We ran EAM (force field) on Co₂Cu₅Al [R3̄m] (uniaxial strain ε = -1.5% along [0001]) and found that its strain energy is 1.566 meV atom⁻¹ and its uniaxial stress σ (positive in tension) is -2.778 GPa.

When In₃GaSe₄ [P3m1] (uniaxial strain ε = -0.8% along [112̄0]) is calculated with PET-OMat-S+D3(BJ) (machine-learned potential), the strain energy is 0.326 meV atom⁻¹ and the uniaxial stress σ (positive in tension) is -0.479 GPa.

We ran PET-OMat-S+D3(BJ) (machine-learned potential) on SO₃ (sulfur trioxide) [P2₁/c] (ε_biax = +1% in the (001) plane) and found that its strain energy is 0.422 meV atom⁻¹ and its average of the two in-plane principal stresses (tension taken as positive) is 0.490 GPa.

We ran GGA-PBEsol on Pb₅SnS₅Se [Pm] (uniaxial strain ε = +1% along [100]) and found that its strain energy is 0.422 meV atom⁻¹ and its uniaxial stress σ (positive in tension) is 0.576 GPa.

We ran GGA-PBEsol on In₆AsP₅ [P31m] (shear strain of +1.5% between the [112̄0] and [11̄00] directions) and found that its strain energy is 0.559 meV atom⁻¹ and its σ_shear is 0.463 GPa.

When C₄H₆Cl₁₀Ge₄ [P1̄] (uniaxial strain ε = -0.5% along [010]) is calculated with r2SCAN+D3(BJ), the strain energy is 0.001 meV atom⁻¹ and the uniaxial stress σ (positive in tension) is -0.057 GPa.

We ran rev-vdW-DF2 on VSCl [C2/m] (uniaxial strain ε = -0.8% along [010]) and found that its strain energy is 0.621 meV atom⁻¹ and its uniaxial stress σ (positive in tension) is -0.890 GPa.

We ran MACE-MPA-0 (machine-learned potential) on WIr₃Co₂ [C2/m] (uniaxial strain ε = -2.25% along [001]) and found that its strain energy is 5.532 meV atom⁻¹ and its uniaxial stress σ (positive in tension) is -5.567 GPa.

We ran PET-OMat-S (machine-learned potential) on Mg4SiGe3P2As6 [P1] (+1.5% uniaxial strain along [001], other dimensions held) and found that its strain energy is 1.584 meV atom⁻¹ and its uniaxial stress σ (positive in tension) is 1.390 GPa.

When MgPbSnTe₃ [P3m1] (uniaxial strain ε = -1.5% along [0001]) is calculated with r²SCAN, the strain energy is 1.110 meV atom⁻¹ and the uniaxial stress σ (positive in tension) is -0.738 GPa.

We ran r2SCAN+D3(BJ) on S [P3221] (+0.5% uniaxial strain along [0001]) and found that its strain energy is 0.225 meV atom⁻¹ and its uniaxial stress σ (positive in tension) is 0.716 GPa.

We ran EAM (force field) on CuAg₇ [Fm3̄m] ((100) in-plane biaxial strain of +2%, no out-of-plane cell relaxation) and found that its strain energy is 9.122 meV atom⁻¹ and its average of the two in-plane principal stresses (tension taken as positive) is 4.211 GPa.

When MgZn₂O₃ [P3m1] (uniaxial strain ε = -1.2% along [112̄0]) is calculated with GGA-PBEsol, the strain energy is 0.666 meV atom⁻¹ and the uniaxial stress σ (positive in tension) is -1.461 GPa.

We ran MACE-MPA-0 (machine-learned potential) on Ta₂Mn₃Al [P4/mmm] (ε_biax = -3.6% in the (110) plane) and found that its strain energy is 48.76 meV atom⁻¹ and its average of the two in-plane principal stresses (tension taken as positive) is -17.05 GPa.

We ran LDA on LiO₂Br [P4₂/ncm] (ε_biax = -2.4% in the (001) plane) (remark: doubtful: it relaxed to a cell whose proportions differ from the given one's by over 8%) and found that its strain energy is 3.682 meV atom⁻¹ and its average of the two in-plane principal stresses (tension taken as positive) is -2.062 GPa.

We ran PET-OMAD-S (machine-learned potential) on Mo₄Ru₆CoNi [Cm] (uniaxial strain ε = -0.75% along [001]) and found that its strain energy is 0.556 meV atom⁻¹ and its uniaxial stress σ (positive in tension) is -1.757 GPa.

We ran r²SCAN on Ti₄Co₂AgIn₄ [P2/m] (ε_biax = -2.4% in the (001) plane) and found that its strain energy is 12.96 meV atom⁻¹ and its average of the two in-plane principal stresses (tension taken as positive) is -4.936 GPa.

When CuHg₂AlSe₄ [Cm] (uniaxial strain ε = +2% along [001]) is calculated with GGA-PBEsol, the strain energy is 1.355 meV atom⁻¹ and the uniaxial stress σ (positive in tension) is 0.896 GPa.

When magnesium metasilicate post-perovskite [Cmcm] (uniaxial strain ε = -1.2% along [100]) is calculated with CHGNet 0.3.0 (machine-learned potential), the strain energy is 1.457 meV atom⁻¹ and the uniaxial stress σ (positive in tension) is -4.669 GPa.

We ran Stillinger-Weber (force field) on Cd₂Hg₂Te₃S [P1] (-3% [001] uniaxial strain, lateral dimensions fixed) and found that its strain energy is 6.000 meV atom⁻¹ and its uniaxial stress σ (positive in tension) is -2.049 GPa.

When Ag₂GeS₃ [Cmc2₁] (-3.6% [010] uniaxial strain, lateral dimensions fixed) is calculated with GGA-PBEsol, the strain energy is 8.925 meV atom⁻¹ and the uniaxial stress σ (positive in tension) is -3.477 GPa.

When C₄H₈N₂O₄ [C2/m] (shear strain of +3.6% between the [100] and [010] directions) is calculated with r2SCAN+D3(BJ), the strain energy is 0.414 meV atom⁻¹ and the σ_shear is 0.391 GPa.

We ran PET-OMAD-S (machine-learned potential) on orthorhombic perovskite calcium zirconate (uniaxial strain ε = -1.6% along [010]) and found that its strain energy is 2.521 meV atom⁻¹ and its uniaxial stress σ (positive in tension) is -3.985 GPa.

We ran HSE on TiZnAl [P6₃/mmc] (uniaxial strain ε = -1% along [11̄00]) and found that its strain energy is 1.060 meV atom⁻¹ and its uniaxial stress σ (positive in tension) is -2.210 GPa.

When BaBi₂HfO₆ [R3] (shear strain of +0.75% between the [0001] and [11̄00] directions) is calculated with PET-MAD-S 1.6 (machine-learned potential), the strain energy is 0.038 meV atom⁻¹ and the σ_shear is 0.101 GPa.

When face-centered tetragonal indium (uniaxial strain ε = +2% along [001]) is calculated with TM (remark: doubtful: the k-mesh, or the interpolation on it, may be too coarse), the strain energy is 2.069 meV atom⁻¹ and the uniaxial stress σ (positive in tension) is 1.262 GPa.

When LaPtPdIn₂ [P4/nmm] (shear strain of +1.5% between the [110] and [001] directions) is calculated with GGA-PBEsol, the strain energy is 0.469 meV atom⁻¹ and the σ_shear is 0.434 GPa.

We ran PET-OMAD-S (machine-learned potential) on HfNi₂Si₂ [I4/mmm] (uniaxial strain ε = +1% along [110]) and found that its strain energy is 0.579 meV atom⁻¹ and its uniaxial stress σ (positive in tension) is 1.376 GPa.

When Hf₂TiW₃C₂ [P3m1] ((0001) in-plane biaxial strain of +2.25%, no out-of-plane cell relaxation) is calculated with PET-OMat-S (machine-learned potential), the strain energy is 19.34 meV atom⁻¹ and the average of the two in-plane principal stresses (tension taken as positive) is 8.662 GPa.

When MnFe₅Al₆ [P4/mmm] (shear strain of +2.25% between the [110] and [001] directions) is calculated with PET-OMat-S (machine-learned potential), the strain energy is 2.503 meV atom⁻¹ and the σ_shear is 2.949 GPa.

When ScAl₄N₅ [Immm] (ε_biax = -2.4% in the (001) plane) is calculated with MACE-MPA-0 (machine-learned potential), the strain energy is 17.55 meV atom⁻¹ and the average of the two in-plane principal stresses (tension taken as positive) is -13.37 GPa.

When Si3C2Ge [Cm] (-1.5% biaxial strain in the (001) plane) is calculated with SevenNet-l3i5 (machine-learned potential), the strain energy is 2.976 meV atom⁻¹ and the average of the two in-plane principal stresses (tension taken as positive) is -2.346 GPa.